A Zn atom (bonded to 4 O; 3.50 Å from the defect) at an O vacancy holding one H (charge -1; as H on metal; the missing O was bonded to 2 In and 2 Zn; nearest metals Zn at 1.6 Å, Zn at 2.2 Å, In at 2.3 Å, In at 2.6 Å and Zn at 3.1 Å) in amorphous InGaZnO₄ (a-InGaZnO₄) was studied in r2SCAN (remark: not checked against measurements; a learned potential made the glass; it may ionize in a larger cell; metals trap two of the electrons, and in HSE06 such forms are almost never as stable as charge +1; includes a lasting rearrangement of the glass; without the cell's charged background, about 0.2 eV higher per unit of positive charge; with the core hole its sign may differ), where its ΔEB(Zn 1s, initial state) with respect to the pristine-film Zn average equals -0.77 eV and its change in the atom's initial-state Zn 1s binding energy on introducing the defect equals -0.48 eV.